Simulation summary

MS0 predicts that Cd₂Al₈As₇PS₂ [Pm] (remark: doubtful: it includes the strain energy of another functional's geometry) has a formation energy referenced to the R3m phases of CdAl₄P₄S and CdAl₄As₄S of 1.592 meV/atom.